Compound; Space group; Case; Functional; Remark; Result
Ga-Zn-O in the amorphous phase (Ga:Zn at. ratio 1:5); -; "Zn atom (bonded to 4 O; 2.50 Å from the defect) at an O vacancy holding two H (charge +2; as one H on metal and a hydroxyl; the missing O was bonded to 1 Ga and 3 Zn; nearest metals Ga at 1.7 Å, Zn at 2.1 Å, Zn at 2.1 Å, Zn at 2.3 Å and Zn at 3.4 Å)"; LAK on r2SCAN geometries; "such values missed their lab check; a learned potential made the glass"; C_Q(⁶⁷Zn) 27.6 MHz
CH3CC on Si-terminated MnP-type RhSi(011) (cell axes b < a < c) pre-covered with 15.2 Si/nm²; -; 1.58 nm² of surface per periodic cell; r2SCAN+rVV10//rev-vdW-DF2; the same calculation in rev-vdW-DF2 missed its lab check on clean surfaces; "E_f (vs. CH4(g), H2(g)) 3.71 eV; change in adsorbate binding energy from the clean surface (positive = weakened, negative = strengthened) -0.25 eV"
bare β-Si3N4(10-10); -; reacted SiH2Cl2 (split into ClH2Si (on N) and Cl (on Si)), coverage 0.76 per nm²; r2SCAN on r2SCAN+rVV10 geometries; other products may be lower; vacuum level (VL) shift due to the adsorbate, referenced to the adsorbate-free surface -0.02 eV
single gas-phase pair of neutral La and Re atoms; -; different orbitals for different spins, lowest state found; scalar-relativistic r2SCAN; -; "expectation value of S² at a separation of 0.4 Å 2.01; expectation value of S² at a separation of 0.45 Å 2.00; expectation value of S² at a separation of 0.5 Å 2.02; expectation value of S² at a separation of 0.6 Å 1.01; expectation value of S² at a separation of 0.7 Å 1.00; expectation value of S² at a separation of 0.8 Å 1.01"
alpha-quartz SiO2; -; Ag incorporated on the Si sublattice, N↑ − N↓ equivalent to 1 μB at q = 0 and 0 μB at q = -1; HISS; -; "offset ΔQ of the potential energy curve minima for charge states 0 and -1 11.97 amu^½ Å; max. atomic displacement, 0/-1 0.82 Å"
CH3N adsorbed on the Al-terminated Ni2Al3(10-11) surface; -; -; rev-vdW-DF2; -; "adsorbate net charge from Bader charge analysis -1.68 e; Δφ on adsorption at 1.21 nm² per adsorbate -0.18 eV; harmonic ν_max of the adsorbate 2956 cm^-1"
2H-AlN; -; Ca-Mg pair (Ca_Al–Mg_Al), charge +1, spin 3/2, about Cs symmetry, nucleus: Al with 4 N at 1.86 to 1.90 Å, 5.24 Å from the atom with the most spin, mean of 2 alike; PBEsol on HSE06 geometries; "a state with opposed spins is lower; the ground state is unsure"; "²⁷Al nuclear quadrupole coupling constant (NQCC) 4.58 MHz; atomic spin population (Voronoi partitioning) -0.001 electrons"
CH2OH adsorbate on Ru(10-15) precovered with acetylacetonate (acac) at an areal density of 1.8 nm⁻²; -; 1.69 nm² cell, acac: acetylacetonate; RPBE//rev-vdW-DF2; "the same calculation in rev-vdW-DF2 missed its lab check on clean surfaces; the clean surface's cell may differ in width"; change in adsorbate binding energy from the clean surface (positive = weakened, negative = strengthened) -0.03 eV
reaction Ni(iPr-dad)2* → Ni(iPr-dad)* + iPr-dad* on Ni(111); -; iPr-dad: 1,4-diisopropyl-1,4-diazabutadiene; rev-vdW-DF2; "the barrier may be far too high, as the path may not begin at the reactant's lowest pose; DFT didn't follow the whole path"; "nickel-nitrogen distance in the activated complex (bond being broken) 2.81 Å; ν_imag of the transition state (magnitude, slab frozen) 43 cm^-1; net QTAIM charge on the adsorbate in the transition state -0.41 e; ΔZPE‡ (forward) -0.09 eV"
wurtzite ZnO; -; Pt incorporated on the Zn sublattice, N↑ − N↓ equivalent to 0 μB at q = 0 and 1 μB at q = -1, higher-lying local minimum at q = 0; DD-r2SCAN; "a lower electronic state was found; such values missed their lab check"; "structural relaxation energy of the q = 0 state from the atomic positions of the q = -1 state 0.89 eV; Huang–Rhys factor on the q = 0 potential energy surface, starting from the q = -1 structure 30; effective vibrational energy ħΩ of the charge 0 state along the 0/-1 configuration coordinate 25 meV; structural relaxation energy of the q = -1 state from the atomic positions of the q = 0 state 1.04 eV; Huang–Rhys factor on the q = -1 potential energy surface, starting from the q = 0 structure 36; effective vibrational energy ħΩ of the charge -1 state along the 0/-1 configuration coordinate 25 meV"
wurtzite GaN; P63mc; Li on Ga's site next to Mg on Ga's site, net spin 2 μB at charge -1 and 1 μB at charge -2; HISS; "the pair isn't bound at some charges; such values missed their lab check"; "structural relaxation energy of the q = -1 state from the atomic positions of the q = -2 state 0.79 eV; Huang–Rhys factor on the q = -1 potential energy surface, starting from the q = -2 structure 19; effective vibrational energy ħΩ of the charge -1 state along the -1/-2 configuration coordinate 37 meV; structural relaxation energy of the q = -2 state from the atomic positions of the q = -1 state 0.90 eV; Huang–Rhys factor on the q = -2 potential energy surface, starting from the q = -1 structure 19; effective vibrational energy ħΩ of the charge -2 state along the -1/-2 configuration coordinate 43 meV"
polar orthorhombic (Pca21) ZrO2 with Al on 12.5% of the cation sites and compensating vacancies on 3.12% of the O sites; -; (001) film at -2% biaxial strain, one quasi-random Zr28Al4O62 cell; HSE06 on r2SCAN+rVV10 geometries; "not checked against measurements; the polar phase is strongly distorted"; theoretical E_gap (counting any defect levels) 5.22 eV
intact Hf–O bond close to the HfO2/Ge(001) interface; -; 1.8 Å into the amorphous HfO2 from interface 1, the upper (001) face of Ge against HfO2, total charge 0, reaction: among the atoms of Hf-O + HF, a step that breaks O-Hf, O-Hf, O-Hf, O-Hf, Hf-O and O-H and forms O-Hf and O-H; r2SCAN; "one path at one site in one model; a more direct path may be much lower; only H's modes are counted, with one too many at the saddle; not checked against measurements"; "ΔE_ZPE‡ (forward, H) -0.051 eV; ZPE correction to the forward barrier (D) -0.036 eV; ΔE_ZPE,rev (H) -0.022 eV; zero-point contribution to the barrier of the back reaction with deuterium -0.015 eV; ZPE(final state) − ZPE(initial state), H isotope -0.029 eV; reaction ZPE change, products minus reactants, with D -0.021 eV"
a-Ga2O3; -; "Ga atom (bonded to 5 O; 4.00 Å from the defect) at an O vacancy (charge +2; the missing O was bonded to 3 Ga; nearest metals Ga at 1.9 Å, Ga at 2.2 Å, Ga at 2.9 Å, Ga at 3.0 Å and Ga at 3.2 Å)"; r2SCAN; "such values missed their lab check; a learned potential made the glass; includes a lasting rearrangement of the glass"; "⁷¹Ga quadrupolar coupling constant C_Q 8.5 MHz; electric field gradient asymmetry parameter 0.71"
(001)-oriented polar orthorhombic HfO2 (space group Pca2_1) between short-circuited (110)-oriented molybdenum electrodes; -; 8 cation planes thick, bcc Mo strained to fit the film, abrupt single-domain model, polarization counted from cubic fluorite, polarized from bottom to top, with one O moved from the film's outermost layer into the electrode at the bottom interface, one per 79 Å², neutral cell; r2SCAN+rVV10; not checked against measurements; "distance from the vacancy to the nearest O atom after relaxation 2.34 Å; distance from the vacancy to the nearest Mo atom after relaxation 1.98 Å; distance from the vacancy to the nearest Hf atom after relaxation 2.27 Å; nearest Mo distance from the moved O, relaxed geometry 2.00 Å"
HfZrO4; Pc; Sc on Hf's site next to interstitial H, net spin 0 μB at charge 0 and 1 μB at charge -1; DD-r2SCAN; one charge is never the lowest (negative U); "offset ΔQ of the potential energy curve minima for charge states 0 and -1 1.90 amu^½ Å; max. atomic displacement, 0/-1 0.38 Å"
uncovered (0001) face of cobalt; -; "surface Co atom (bonded to H and 9 Co, and to B of the adsorbate; 0.1 Å above the adsorbate-free surface's top heavy atom; one of 2 alike) beside the adsorbed product of the step BH3 → BH2* + H*, areal coverage of 1.19 per square nanometer"; RPBE ΔSCF on r2SCAN+rVV10 geometries; "its lab check passed, but had no case like this; the product may have lower forms; about the mean of a spin-split line"; ΔBE(Co 2p3/2) vs. the substrate peak -0.09 eV
interstitial O near the Al2O3/GaN(0001) interface; -; 0.2 Å into the amorphous Al2O3 from interface 2, the N face, (000-1), of GaN against Al2O3, bonded to 3 Al at charge 0, bonded to 4 Al at charge -2; HISS; "one site in one model; shallow levels aren't counted; the defect moves or rebonds away from this site; its depth differs with its charge"; "stable charge state at the VBM of GaN 0.00 e; stable defect charge state at E_F = E_C of GaN -2 e"
adsorbate-free GaSb(110); -; recoil ejection of Ga from the surface, single recoil event of 5.505 eV, Ga knocked outward at 0° to the surface normal, starting 0.77 Å below the highest atom, 3 Ga-Sb bonds to the substrate, 1.58 nm² supercell at 0 K; r2SCAN molecular dynamics; -; "restoring force on the gallium atom at t = 121.84 fs 0.88 eV/Å; restoring force on the gallium atom at t = 143.61 fs 0.82 eV/Å; restoring force on the gallium atom at t = 173.87 fs 0.41 eV/Å; restoring force on the gallium atom at t = 208.25 fs 0.23 eV/Å"
amorphous In-Ga-Zn oxide (In:Ga:Zn = 5:1:3); -; "Zn atom (bonded to 5 O; 3.43 Å from the defect) at an O vacancy holding one H (charge -1; as H on metal; the missing O was bonded to 3 In and 1 Zn; nearest metals In at 2.0 Å, In at 2.0 Å, Zn at 2.3 Å, In at 2.5 Å and In at 3.7 Å)"; r2SCAN; "not checked against measurements; a learned potential made the glass; it may ionize in a larger cell; metals trap two of the electrons, and in HSE06 such forms are almost never as stable as charge +1; without the cell's charged background, about 0.2 eV higher per unit of positive charge; with the core hole its sign may differ"; "initial-state chemical shift of the Zn 1s binding energy from its mean in the defect-free film -0.57 eV; initial-state ΔBE(Zn 1s) vs. the same atom without the defect -0.01 eV"
amorphous mixed oxide of indium, gallium and zinc in the atomic proportions 10:1:1; -; "In atom (with a share of the trapped electrons; neighbours O at 2.11, 2.12 and 2.14 Å; H at 2.25 Å; nearest metal In at 2.87 Å; 1.47 Å from the defect) at an O vacancy with one H 2.3 Å away (charge -1; as H on metal; the missing O was bonded to 3 In; the metals nearest to the vacant site are In at 1.5 Å, In at 1.9 Å, In at 2.3 Å, In at 3.1 Å and In at 3.5 Å)"; r2SCAN; "a learned potential made the glass; it may ionize in a larger cell; metals trap two of the electrons, and in HSE06 such forms are almost never as stable as charge +1"; defect-induced increase in the s-electron population of the atom's sphere 0.09
tetragonal Ti2CN; #141; interstitial F diffusion, kick-out configuration with F in place of N at the energy minimum, transport along the fastest axis [001], HF/H2 atmosphere with 1 bar of each gas, hypothetical dilute solution with no compound forming; r2SCAN+rVV10 + harmonic transition-state theory on rescaled r2SCAN geometries and vibrations; "not checked against measurements; the lowest interstitial has a host atom off its site, which may take a high barrier to reach; in the undisturbed crystal it would dissolve less, bind to vacancies much more strongly and perhaps move faster; reaching this path from the most stable site may cost more"; "base-10 logarithm of the permeability in atoms per meter per second at 100 °C -62.8; base-10 logarithm of the permeability in atoms per meter per second at 400 °C -27.1; base-10 logarithm of the permeability in atoms per meter per second at 800 °C -10.4"
Ti atom inserted into amorphous HfO2; -; net charge +2, Fermi energy at midgap, cell average over ground-state sites; DD-PBE0 on r2SCAN geometries; "not checked against measurements; a learned potential made the glass; an electronic state is unsure; the glass settled further in some cells"; incorporation energy relative to an isolated Ti atom -6.51 eV
Ge; Fd-3m; ordered alloy with As on 1 of 16 Ge sites, neutral Ge15As cell of symmetry F-43m; RPBE; -; mean a-axis lattice parameter in terms of the host cell 5.855 Å
cubic CdTe; #216; uniaxial deformation normal to the (110) planes, Poisson effect suppressed; r2SCAN; "not checked against measurements; approximate; only a few wavevectors were tested"; "soft-phonon-limited theoretical strength (true stress) 6.47 GPa; tensile ε_eng at instability onset 16.1 %"
SiH3OCH(CH3)2 surface species on C54-TiSi2(131) with Si and Ti in the outermost layer (axis lengths a < b < c); -; -; RPBE//rev-vdW-DF2; "the same calculation in rev-vdW-DF2 missed its lab check on binding energies; some starts fell apart, so it may be short-lived"; "ΔG_ads (harmonic approximation, 200 °C, 10 Pa) 0.67 eV; ΔG_ads (harmonic approximation, 300 °C, 10 Pa) 0.95 eV; ΔG_ads (harmonic approximation, 400 °C, 10 Pa) 1.23 eV"
lone Ti ad-atom on Pd(100); -; -; transition-state theory on PBEsol; "the same calculation in r2SCAN+rVV10 missed its lab check on barriers; the adatom is metastable, as it's lower once it enters or rearranges the surface; the prefactor is assumed, and may be tenfold off"; "exchange rate per path with a surface atom at 25 °C 40000 s⁻¹; exchange rate per path with a surface atom at 100 °C 1.6e+06 s⁻¹; exchange rate per path with a surface atom at 250 °C 1.1e+08 s⁻¹; exchange rate per path with a surface atom at 400 °C 1.1e+09 s⁻¹"
rock-salt SrO with 2 Mg for Sr in 16 formula units; -; one quasi-random cell, stress-free, space group Cm, pseudocubic axes a ≤ b ≤ c; PBEsol on r2SCAN+rVV10 geometries; not checked against measurements; "mean Z*_aa(O) -2.42 e; average Z*_bb(O) -2.39 e; average Born effective charge of O along the c axis -2.39 e"
uncovered (111) face of rhodium; -; "band of the symmetric Rh-C stretch of C bonded to O and three Rh (mixed with the skeletal bend at Rh bonded to C and 9 Rh; motion of the slab's own bonds; one mode per cell) at the reacting site after the step CoCp(CO)2 → Co(C5H5)(CO)* + CO*, cell covering 1.0 square nanometres"; r2SCAN+rVV10; the product may have lower forms; "average interatomic distance in the bonds that stretch 2.061 Å; Cartesian IFC between the bonded atoms in the bond direction 3.0 eV/Å²; portion of the band attributable to the stated motion 38 %"
NiGa; Pm-3m; cleavage on the (100) plane, with a stepped cut in a cell of 4.07 × 4.07 Å; r2SCAN; "not checked against measurements; r2SCAN probably overstates the clean faces' magnetism"; work of cleavage into two relaxed surfaces with the energetically most favourable structure found at the r2SCAN level 3.56 J/m²
GaN in the flat-layer P6_3/mmc-type hexagonal structure (planarity imposed), with Li on 2.08% and Hf on 4.17% of cation sites; -; fully relaxed, single Ga45Hf2LiN48 SQS; r2SCAN+rVV10; -; "average Bader charge of Ga 1.70 e; average Bader charge of Hf 2.38 e; average Bader charge of Li 0.88 e; average Bader charge of N -1.71 e"
gas-phase protolysis TaCp(CO)4 + PH3 → Ta(PH2)(CO)4 + CpH; -; -; PBE0-D3(BJ)//ωB97X-D3(BJ); the same calculation in ωB97M-V missed its lab check on transition metals' reaction enthalpies; ΔH of reaction at 298 K 224.9 kJ mol⁻¹